SnO [Pmn2<sub>1</sub>, orthorhombic] | SevenNet-0 (machine-learned potential) (remark: doubtful: it includes the strain energy of another functional's geometry) | ΔE (vs. Cmc21 phase): -36.33 meV/atom
BiPd [R-3m] | MACE-MPA-0 (machine-learned potential) | ΔE (vs. Cmc21 phase): 158.5 meV/atom
Ge<sub>2</sub>N<sub>2</sub>O [Imm2, orthorhombic] | LDA | ΔE (vs. Cmc21 phase): 24.26 meV/atom